Formula	Space group	Case	Functional	Remark	Mean electron mass [electron masses]
SSeZr	-	2D form, strained +3% along both in-plane axes	WC	-	0.51
TaNbO5	Cmcm	at 8 GPa	PBE	doubtful	0.53